When Rh6ScGe4 (space group P-6m2, hexagonal) is calculated with phonons alone in r²SCAN, at 300 K, the electron λ_mfp (300 K, r2SCAN, any SOC correction applied) is 6.9 nm and the phonon-limited electrical resistivity at 300 K (r2SCAN, including any spin-orbit correction) is 39.86 uOhm cm.

When Pt2S3 (space group R-3m, rhombohedral) is calculated with the Boltzmann equation for a metal (on r²SCAN's electron-phonon coupling, with PBEsol's spin-orbit correction) (remark: relaxed again to a c axis 7% longer than its try's), the electron λ_mfp (300 K, r2SCAN, any SOC correction applied) is 5.1 nm and the phonon-limited electrical resistivity at 300 K (r2SCAN, including any spin-orbit correction) is 69.96 uOhm cm.

We ran phonons alone in r²SCAN, at 300 K on Al2CrMoB2 (space group Amm2, orthorhombic) and found that its electron λ_mfp (300 K, r2SCAN, any SOC correction applied) is 10.9 nm and its ρph(300 K) is 31.90 uOhm cm.

We ran phonons alone in r²SCAN, at 300 K on CaNiIn2 (space group Cmcm) and found that its electron λ_mfp (300 K, r2SCAN, any SOC correction applied) is 10.5 nm and its phonon-limited electrical resistivity at 300 K (r2SCAN, including any spin-orbit correction) is 14.86 uOhm cm.